Computed values

Q: What does DFT-r2SCAN give for a neutral H interstitial (H$_{\mathrm{i}}$) in HfPdSi [Pnma] (24-atom simulation cell, with respect to the elemental phases)?
A: The formation energy is 0.32 eV.